VMo [Pmmn] by r2SCAN+D3(BJ)-ATM+SOC → N(E) within ~0.4 eV of EF 0.830 states/eV per atom
FePtNi2 [P4/mmm] by DFT (r2SCAN) → N(E) within ~0.4 eV of EF 0.606 states/eV per atom, spin polarization P close to the Fermi level -60.39 %, largest local magnetic moment (spin contribution) 3.375 μB
Mg5Sc3 [Cmmm], neutral Sc monovacancy (14-fold site), 32-atom supercell by hybrid DFT (HSE06) → N(E) within ~0.4 eV of EF 0.653 states/eV per atom
MgLaSn [P-62m], Zr at the La position, sublattice concentration 1/9 by hybrid DFT (HSE06) → N(E) within ~0.4 eV of EF 0.642 states/eV per atom